Calculated properties

At the r2SCAN + Boltzmann transport with a constant mean free path level, V2AlC MAX phase (P63/mmc) (r2SCAN structure) (remark: this method missed its lab check; a component's sign depends on the scattering that is assumed; so anisotropic that a polycrystal's value can lie far from the mean) shows an ordinary R_H at 295 K (H ∥ a, low-field limit, negative if electron-like) of -0.853 ×10⁻¹⁰ m³/C, an ordinary part of the weak-field Hall coefficient at 295 K for H//c (R_H < 0 if electron-like) of -0.327 ×10⁻¹⁰ m³/C and a direction-averaged initial slope dρ_H/dB of the ordinary Hall resistivity at 295 K (negative if electron-like) of -0.678 ×10⁻¹⁰ m³/C. At the ωB97X-D3(BJ) level, gaseous Ru(OSi(NH2)3)(dmpd) (dmpd: 2,4-dimethylpentadienyl) shows an electric dipole moment of 3.11 D.